Simulation summary

monoclinic CuMg2V2O8 (P21/c, no. 14); r2SCAN+U; shear modulus G: 61 GPa; Young's modulus E: 156 GPa